Computed values

Mg$_{3}$Cd$_{5}$Te$_{8}$ (Pm), As substituting for Te ($\mathrm{As_{Te}}$) (site 4 of 8), 1 out of 16 by r2SCAN => a-axis length 7.907 Å, cell parameter along the b axis 4.599 Å, unit-cell parameter c 15.28 Å, average nearest-neighbor distance at the 4-coordinate dopant site 2.591 Å, atomic volume change ΔΩ/Ω$_{0}$ -1.498 %
Zn$_{4}$SeTe$_{3}$ (P$\bar{4}$3m), P substituting for Se ($\mathrm{P_{Se}}$), 1 out of 4 by PET-OMAD-S (machine-learned potential) => substitutional energy 1.19 eV
Al$_{2}$Se$_{2}$Te (I4$_{1}$md) by B1WC => V/N 27.8 Å3/atom
Li$_{4}$NpO$_{5}$ (I4/m), neutral Li self-interstitial ($\mathrm{Li_{i}}$), cell size N$_{atoms}$ = 30 by HSE06 (remark: doubtful) => theoretical widest DOS gap near the Fermi level E$_{F}$ 1.338 eV
YIrSi(0 1 0) slab (Pnma), 4.2-Å-thick slab by LDA => workfunction 2.59 eV
Au$_{2}$Ag$_{6}$Sb, (010)-cut slab, slab thickness of about 13 Å, indexed in the ordered cell, Ag atoms nearest the surface replaced with Hg by HSE06 => theoretical band gap E$_{g}$ 0.00 eV
CsAuF$_{6}$ (cesium hexafluoroaurate) (R$\bar{3}$m) by PET-MAD-S 1.6 (machine-learned potential) => V/N 18.7 Å3/atom
Ta$_{2}$Ti$_{3}$Pt$_{3}$ (Cmmm) by rVV10 (remark: doubtful: it includes the strain energy of another functional's geometry) => ΔH$_{f}$ -0.56 eV/atom
RuCoAl(0 0 1) slab (Cmcm), 10.6-Å-thick slab by LDA => workfunction 5.03 eV
Au$_{3}$Ag$_{2}$In (Pmmn) by r2SCAN => a-axis length 4.852 Å, cell parameter along the b axis 8.671 Å, unit-cell parameter c 5.144 Å
Y2PtAs2 (P63mc) by r2SCAN => density of states within about 0.2 eV of the Fermi energy 0.164 states/eV per atom
orthorhombic Cs₂RuF₂IBr₃ (No. 42) by SevenNet-0 (machine-learned potential) (remark: doubtful: it relaxed to a cell whose proportions differ from the given one's by over 8%) => ΔH$_{f}$ -1.44 eV/atom